bare W(110), surface W atom (bonded to 10 W, and to C of the adsorbate; level with the adsorbate-free surface's top heavy atom; one of 2 alike) beside reacted HfCp2Me2 (split into C10H10Hf (on W) and 2 × CH3 (on W)), coverage 0.88 per nm² by PBEsol ΔSCF on r²SCAN+rVV10 geometries (remark: its lab check passed, but had no case like this; other products may be lower) -> BE(W 4f7/2) relative to the Fermi edge with single-line experimental calibration 31.17 eV, ΔEB(W 4f7/2) relative to the substrate line -0.22 eV